First-principles data

CsYHgSe3 [Cmcm] by PBE0 → formation energy from the elements -1.44 eV per atom
Pb2V2O5(SeO3)2 [P-1] by revPBE+D3 (remark: D3 may have made this false) → formation energy from the elements -1.48 eV per atom
TbB2 [P6/mmm] by vdW-DF3-opt2 → formation energy from the elements -0.60 eV per atom
orthorhombic zinc germanium dinitride by r2SCANh → formation energy from the elements -0.35 eV per atom